First-principles data

tetragonal SrGaBi2 in No. 123 by PET-OMAD-S (machine-learned potential) -> mean atomic volume 28 Å^3/atom
Pt3Fe4 in R3 by r²SCAN -> mean atomic volume 14 Å^3/atom
monoclinic NS in No. 14 by vdW-DF2 -> CBM effective mass 1.41 m₀
tetragonal La2Ir3CuGa4 in No. 115, +2% biaxial strain parallel to (110), zero out-of-plane strain by HSE06 -> theoretical bandgap energy 0.0 eV